Computed values

Compound & Case & Method & Remark & Result \\
\hline
the transition state for diffusion of Cl into the Si-terminated C54-TiSi2(111) surface & axes a < b < c, 1.5 Cl atoms/nm², between its most stable site on the surface and that 2.15 to 4.3 Å deep & rev-vdW-DF2 & the clean surface is partly reconstructed; the saddle leads to a state with a displaced host atom & lower of the two Cl vibrational frequencies perpendicular to the path (host atoms fixed) 189 cm^-1; frequency ν of the stiffer of the two Cl vibrations perpendicular to the diffusion path, host held fixed 270 cm^-1 \\
subsurface interstitial Cl under the Sc-terminated ScSi(010) surface & axes c < a < b, 1.7 Cl atoms/nm², most stable site 2.15 to 4.3 Å deep & rev-vdW-DF2 & metastable, as a structure with a displaced host atom lies over 1 eV lower & Cl local vibrational mode (LVM) frequency, lowest of three, host frozen 315 cm^-1; intermediate frequency among the three frozen-host vibrational modes of the chlorine atom 319 cm^-1; vibrational wavenumber of Cl in the frozen host (highest of its three modes) 337 cm^-1 \\
the transition state for diffusion of Cl into the Al/Sc-terminated Al3Sc(111) surface & 1.1 Cl atoms/nm², between its most stable site on the surface and that 2.15 to 4.3 Å deep & rev-vdW-DF2 & the saddle leads to a state with a displaced host atom & lower of the two Cl vibrational frequencies perpendicular to the path (host atoms fixed) 203 cm^-1; frequency ν of the stiffer of the two Cl vibrations perpendicular to the diffusion path, host held fixed 277 cm^-1 \\
the transition state for diffusion of Cl into the Ni/Si-terminated NiSi(111) surface & axes b < a < c, 1.3 Cl atoms/nm², between its most stable site on the surface and that 2.15 to 4.3 Å deep & rev-vdW-DF2 & a whole plane shifted sideways, so it may depend on the slab's size; rough, as the saddle is mainly a motion of other atoms; the saddle leads to a state with a displaced host atom & lower of the two Cl vibrational frequencies perpendicular to the path (host atoms fixed) 223 cm^-1; frequency ν of the stiffer of the two Cl vibrations perpendicular to the diffusion path, host held fixed 327 cm^-1 \\